PBE gives the (100) surface of TaW (space group P2/m) (9.4 Å film) a mean density of states in a window of roughly ±0.2 eV centred on E_F of 0.833 states/eV per atom.

PBEsol gives a substitutional vanadium impurity at the Mo site in wolframite-type MnMoO4 (1 of 4 replaced) (remark: doubtful) a net magnetic moment of the simulation cell (spin only) of 0.078 μB and a highest spin magnetic moment among all atomic sites of 3.359 μB.

PBEsol gives the (100) surface of Al2 Nb1 Ni1 (space group I-4m2) (d_slab = 5.7 Å) a work function of 4.3 eV.

r²SCAN predicts that a thin (001)-oriented layer of Cu2 Ti1 (≈9-Å-thick layer with the outermost Cu substituted by Ru, indices in the ordered crystal's lattice basis) has a mean density of states in a window of roughly ±0.2 eV centred on E_F of 0.745 states/eV per atom.

CHGNet 0.3.0+D3(BJ) (machine-learned potential) gives the (0001) surface of trigonal Te (space group P3121) (6.0 Å film) a surface formation energy of 0.4 J m-2.

LDA predicts that ordered TiSi0.75Ge0.25 (space group P2/m) has a mean density of states in a window of roughly ±0.4 eV centred on E_F of 0.577 states/eV per atom.

PBE+D3(BJ) predicts that a substitutional Pb impurity at the In site in beta-InSe (1 of 16 replaced) has a lattice constant a of 4.055 Å, a cell length c of 16.86 Å, an average distance from the dopant site to its 4 nearest neighbors of 2.864 Å and a relative change in volume per atom of 1.136 %.

LDA gives Ge2 Pb1 Si1 (space group R3m) a mean density of states in a window of roughly ±0.4 eV centred on E_F of 0.106 states/eV per atom.